LAK on r²SCAN geometries gives an O atom (bonded to 1 In and 2 Zn; 3.48 Å from the defect) at an O vacancy (charge 0; the missing O was bonded to 2 In and 2 Zn; nearest metals In at 1.7 Å, Zn at 1.8 Å, In at 2.4 Å, Ga at 3.0 Å and Zn at 3.5 Å) in glassy InGaZnO4 (remark: such values missed their lab check; a learned potential made the glass; includes a lasting rearrangement of the glass) an electric quadrupole coupling constant C_Q of the O-17 nucleus of 4.04 MHz.